Compound; System; Functional; Remark; Vertical level above valence band of amorphous InGaZn4O7 (charge +1 to +2) [eV]; Relaxation energy after the vertical transition (charge +1 to +2) [eV]; Mass-weighted displacement ΔQ between the charge states (+2/+1) [amu^½ Å]
gallium interstitial close to the amorphous Al₂O₃/amorphous InGaZn₄O₇ interface; d = 0.2 Å into a-Al₂O₃ (interface 1), coordination 4 O for charge +3 and 3 O + 2 Zn for charge +1; HSE; "one site in one model; a metastable level; this method missed its lab check; includes rebonding"; 0.70; 1.30; 6.4